DFT results

formula & system & functional & remark & result \\
\hline
unsupported (011) nanosheet comprising 8 cationic layers of orthorhombic Pca21-Hf$_{0.5}$Zr$_{0.5}$O$_2$ & spontaneous polarization along c, Hf and Zr on alternating atomic planes, substitutional NH on O sites at 3 per 37 Å² of each surface & r2SCAN+rVV10 & not checked against measurements; it may have no barrier to the lower form; only metastable & mean bond length of N bound to 4 cations (inside the film) 2.14 Å; mean Bader charge of N bound to 4 cations (inside the film) -1.68 e \\
isolated AlN(110) slab of 12 cation planes built from the B1 (Fm-3m) phase & zero adsorbate coverage & r2SCAN+rVV10 & not checked against measurements & average bond length of 4-fold coordinated surface N 1.97 Å; average net atomic charge (Bader) of surface nitrogen with 4 cation neighbors -2.27 e \\
a free-standing (101) film of 5 cation layers cut from tetragonal (P42/nmc) ZrO2 & indexed on a 3.6 × 3.6 × 5.2 Å cell, with 4 × (O replaced by NH) on each face per 45 Å² cell & r2SCAN+rVV10 & not checked against measurements & average bond length of 4-fold coordinated surface N 2.11 Å; average net atomic charge (Bader) of surface nitrogen with 4 cation neighbors -1.64 e; mean bond distance from surface NH to its 3 neighbouring cations 2.31 Å; average Bader charge of surface NH bonded to 3 cations -1.25 e; mean bond distance from surface NH$_2$ to its 2 neighbouring cations 2.42 Å; average Bader charge of surface NH$_2$ bonded to 2 cations -0.70 e \\
a free-standing (100) film of 6 cation layers cut from monoclinic (P21/c) HfO2 & with 1 × (O replaced by NH) on each face per 27 Å² cell & r2SCAN+rVV10 & not checked against measurements & mean bond length of N bound to 4 cations (inside the film) 2.10 Å; mean Bader charge of N bound to 4 cations (inside the film) -1.63 e \\